Simulation summary

* bimolecular gas-phase abstraction step GeH3 + InF3 → GeH3F + InF2: ωB97X-D3(BJ) reacting In-F bond length in reactant 1 1.92 Å, Mayer bond index for the In-F bond that reacts in the first reactant 0.91, q_Hirshfeld(In) in the first reactant 0.99 e
* protolytic elimination of HCl from InCl2F + HF to form InClF2 in the gas phase: ωB97X-D3(BJ) distance between the newly bonded In and F atoms in the first product 1.92 Å, MBO of the newly formed In–F bond in product 1 0.89, Hirshfeld charge q(In) in the first product 0.87 e, interatomic distance R(H-Cl) of the newly created bond in the second product 1.28 Å, Mayer bond order (MBO) of the newly formed H–Cl bond in the second product 0.99